Computed values

monoclinic HfO₂ (No. 14), B incorporated on the Hf sublattice, B relaxed into a vacancy–B_i-like complex with q = -1, phonon–electron scattering omitted, directional avg.; r²SCAN + T-matrix and Boltzmann transport (remark: this method missed its lab check on dopants that give free carriers; the defect's scattering is probably a little low; the host's anharmonic force constants fit less well than usual); defect density threshold for 10% suppression of κ_ph at T = 300 K: 3e+19 cm^-3; defect density threshold for 50% suppression of κ_ph at T = 300 K: 4.2e+20 cm^-3
β-Si₃N₄, O interstitial defect next to C incorporated on the N sublattice, charge +1, on the N site with 3 Si at 1.73 Å, atom: O with 1 C at 1.24 Å and 1 Si at 1.62 Å, part of the defect; r²SCAN ΔSCF (remark: such values missed their lab check); O 1s core-level binding energy shift relative to substitutional O on the N site in charge state +1: -0.45 eV; initial-state contribution to the O 1s core-level shift relative to substitutional O on the N site in charge state +1: -0.35 eV; final-state screening term in ΔE_B(O 1s) relative to O_N(q = +1): -0.10 eV